crystal  space group  case  theory  remark  result
uncovered (111) face of platinum  -  F atom (bonded to Pt of the surface; one of 2 alike) of reacted XeF2 (split into Xe (on Pt) and 2 × F (on Pt)), adsorption density 0.94 nm⁻²  PBEsol ΔSCF on r2SCAN+rVV10 geometries  its lab check passed, but had no case like this; other products may be lower  binding energy of the F 1s photoemission line (zero at the Fermi level, calibrated using one measured line) 681.57 eV
beta-Ga2O3  -  substitutional vanadium impurity at the Ga site, octahedral Ga site, +2 charge state  HSE06  -  d_V–O (2 nearest O) 1.73 Å; V–O stretching force constant for the 2 nearest O neighbors 19.6 eV/Å²; separation between vanadium and its 3rd closest neighbouring oxygen atom 1.87 Å; k_stretch(V–O) for the 3rd nearest O 6.3 eV/Å²; distance between V and its 4th closest O neighbour 1.91 Å; spring constant along the line from vanadium to the 4th closest oxygen atom 4.6 eV/Å²
one H atom captured in an O vacancy in a-InGaMgO_x (In:Ga:Mg = 1:1:1)  -  electron chemical potential at the CBM, 12 sampled sites that can bind excess electrons  r2SCAN  a learned potential made the glass; not checked against measurements  proportion of sites with equilibrium charge state +1 100 %
4H-SiC  P63mc  substitutional Sc impurity at the Si site (ScSi), 4H polytype, charge 0, spin 1/2, on the quasi-cubic site of Si, about Cs symmetry, nucleus: C with 3 Si at 1.86 to 1.88 Å and 1 Sc at 2.16 Å, with the most spin  HSE06  -  isotropic ¹³C hyperfine coupling constant 53.5 MHz; dipolar ¹³C hyperfine coupling constant T (A∥ = a_iso + 2T) 50.2 MHz; Voronoi spin population of the atom 0.524 electrons; atomic s spin population ρs (PAW sphere) 0.017 electrons; PAW-sphere p spin population of the atom 0.284 electrons
Si(111), with one OH on each top Si atom  -  band of the Si-O stretch of OH bonded to Si (mixed with the bend of OH bonded to Si; motion of the slab's own bonds; 5 modes per cell) at the reacting site after the step O-H* + HfCl4 → O-HfCl3* + HCl, 1.2 nm² cell  r2SCAN+rVV10  an idealized termination; the product may have lower forms  lowest harmonic normal-mode frequency within the band 799 cm-1; maximum harmonic wavenumber among the band's modes 839 cm-1; vibrational wavenumber (harmonic, probing field normal to the surface) 832 cm-1; harmonic frequency ω as probed by a surface-parallel IR field 805 cm-1
m-ZrO2(-111) fluorinated to 18.0 F per nm²  -  reaction Zr* + 4 F* + pyridine(g) → Zr vacancy + ZrF4(py)(g) (py = pyridine) at a top Zr atom (originally bonded to 6 F; already out on the surface, 6.4 Å from its lattice site), after surface restructuring, in a cell of 1.33 nm²  RPBE//r2SCAN+rVV10  not checked against measurements; the surface has many rebuilt forms, and lower ones may exist; the surface is metastable, as it has a lower form  ΔE_rxn per atom removed (overall reaction) 0.26 eV
reaction RhCp(CO)* → Rh(CO)* + (Cp)* on Rh(111)  -  -  harmonic transition-state theory on r2SCAN+rVV10//rev-vdW-DF2  the same calculation in rev-vdW-DF2 missed its lab check on barriers; an adsorbate's ring lies on the surface, and has nearly left its metal; DFT didn't follow the whole path; the slab's lower magnetic state isn't used  log10 k_fwd (s⁻¹) at 200 °C 4.4; log10 k_fwd (s⁻¹) at 300 °C 6.0; log10 k_fwd (s⁻¹) at 400 °C 7.1
wurtzite GaN  P63mc  P-As pair (PN–AsN), ground-state configuration in each charge state  DD-r2SCAN  not checked against measurements  relaxation volume in charge state 0 31.3 Å^3; formation energy sensitivity to equibiaxial tensile strain in the (001) plane for the defect with charge 0, ∂E_form/∂ε -589 meV/%; minimum ∂E_form/∂ε over orientations, uniaxial tension along [100] with lateral relaxation, charge state 0 -202 meV/%; dE_f/dε for uniaxial stress ∥ [100] (ε > 0 in tension, q = 0, max. over orientations) -191 meV/%